Calculated properties

amorphous In-Ga mixed oxide with a molar In-to-Ga ratio of 1:5, O atom (neighbours Ga at 1.86 Å (which has 4 O), Ga at 1.93 Å (5 O), In at 2.06 Å (5 O); 3.76 Å from the defect) at an O vacancy (charge 0; the missing O was bonded to 3 Ga; nearest metals Ga at 1.5 Å, Ga at 1.6 Å, Ga at 2.3 Å, In at 3.5 Å and Ga at 3.7 Å)
functional: r²SCAN with half a core hole
remark: such values missed their lab check; a learned potential made the glass
change in oxygen K-edge X-ray absorption onset energy from that of the same atom without the defect: -0.36 eV
O K-edge XAS centroid shift vs. the same atom in the defect-free structure: 0.02 eV

amorphous mixed oxide of indium, gallium and zinc in the atomic proportions 5:1:6, O atom (of a hydroxyl; neighbours In at 2.06 Å (which has 6 O), In at 2.42 Å (5 O); H at 0.983 Å; 0.98 Å from the defect) at interstitial H (charge +1; as a hydroxyl; nearest metals Ga at 2.4 Å, In at 2.6 Å, Zn at 2.9 Å, In at 3.1 Å and In at 3.2 Å)
functional: r²SCAN with a full core hole
remark: such values missed their lab check; a learned potential made the glass
change in oxygen K-edge X-ray absorption onset energy from that of the same atom without the defect: 0.89 eV
O K-edge XAS centroid shift vs. the same atom in the defect-free structure: 0.75 eV

amorphous In-Zn oxide (In:Zn = 5:1), O atom (of a hydroxyl; neighbours In at 2.17 Å (which has 6 O), In at 2.25 Å (6 O), In at 2.25 Å (5 O); H at 0.987 Å; 0.99 Å from the defect) at interstitial H (charge +1; as a hydroxyl; nearest metals In at 2.6 Å, In at 2.7 Å, In at 2.7 Å, In at 2.8 Å and In at 2.8 Å)
functional: r²SCAN with a full core hole
remark: such values missed their lab check; a learned potential made the glass
change in oxygen K-edge X-ray absorption onset energy from that of the same atom without the defect: 2.37 eV
O K-edge XAS centroid shift vs. the same atom in the defect-free structure: 0.99 eV

amorphous mixed oxide of indium, gallium and zinc in the atomic proportions 3:1:1, hydroxyl's O at interstitial H (charge +1)
functional: r²SCAN with half a core hole
remark: such values missed their lab check; a learned potential made the glass; some sites aren't minima in HSE06; some sites include a lasting rearrangement of the glass
chemical shift of the O K-edge NEXAFS onset from the same atom's defect-free value, mean across 32 sites: 2.07 eV
chemical shift of the O K absorption edge onset relative to the same atom with no defect (bottom of the range over 32 sites): 1.08 eV
defect-induced shift of the O K-edge XAS onset for the same atom (highest of 32 sites): 2.67 eV
1σ(ΔE_onset) for O K-edge absorption over 32 sites: 0.34 eV
E_onset(defect) − E_onset(defect-free) for the O K edge of the same atom, averaged over the 5 sites bound to 2 In and 1 Zn: 2.17 eV
O K-edge XANES onset-energy shift relative to the defect-free host at the same atom, averaged over the 13 sites coordinated by 3 In: 2.10 eV

amorphous In-Ga mixed oxide with a molar In-to-Ga ratio of 2:1, O atom (neighbours In at 2.08 Å (which has 5 O), In at 2.11 Å (5 O), In at 2.18 Å (6 O); 2.24 Å from the defect) at an O vacancy (charge +2; the missing O was bonded to 3 In; nearest metals In at 2.2 Å, In at 2.3 Å, In at 2.5 Å, In at 3.4 Å and In at 3.4 Å)
functional: LAK with a full core hole on r²SCAN geometries
remark: such values missed their lab check; a learned potential made the glass
change in oxygen K-edge X-ray absorption onset energy from that of the same atom without the defect: -0.06 eV
O K-edge XAS centroid shift vs. the same atom in the defect-free structure: 0.40 eV

amorphous In-Ga oxide (In:Ga = 1:2), O atom (of a hydroxyl; neighbours Ga at 1.97 Å (which has 5 O), Ga at 1.99 Å (6 O); H at 0.970 Å; 0.97 Å from the defect) at interstitial H (charge +1; as a hydroxyl; nearest metals Ga at 2.5 Å, Ga at 2.5 Å, Ga at 2.7 Å, Ga at 3.3 Å and Ga at 3.5 Å)
functional: r²SCAN with a full core hole
remark: such values missed their lab check; a learned potential made the glass
change in oxygen K-edge X-ray absorption onset energy from that of the same atom without the defect: 1.41 eV
O K-edge XAS centroid shift vs. the same atom in the defect-free structure: 0.75 eV

amorphous In-Ga-Zn oxide (In:Ga:Zn = 1:2:1), O atom (neighbours Ga at 1.85 Å (which has 4 O), Ga at 1.87 Å (4 O), Zn at 1.94 Å (3 O); 2.62 Å from the defect) at an O vacancy (charge 0; the missing O was bonded to 2 In, 1 Ga and 1 Zn; nearest metals Zn at 1.7 Å, In at 2.1 Å, In at 2.1 Å, Ga at 2.5 Å and In at 3.3 Å)
functional: r²SCAN with half a core hole
remark: such values missed their lab check; a learned potential made the glass
change in oxygen K-edge X-ray absorption onset energy from that of the same atom without the defect: 0.19 eV
O K-edge XAS centroid shift vs. the same atom in the defect-free structure: -0.25 eV

amorphous In-Ga-Zn oxide (In:Ga:Zn = 2:3:1), O atom (neighbours Ga at 1.82 Å (which has 4 O), In at 2.05 Å (5 O), In at 2.15 Å (6 O); 1.91 Å from the defect) at an O vacancy (charge +2; the missing O was bonded to 2 In, 1 Ga and 1 Zn; nearest metals In at 2.3 Å, In at 2.6 Å, Zn at 2.7 Å, Ga at 2.7 Å and In at 3.4 Å)
functional: LAK with a full core hole on r²SCAN geometries
remark: such values missed their lab check; a learned potential made the glass
change in oxygen K-edge X-ray absorption onset energy from that of the same atom without the defect: 0.50 eV
O K-edge XAS centroid shift vs. the same atom in the defect-free structure: 0.12 eV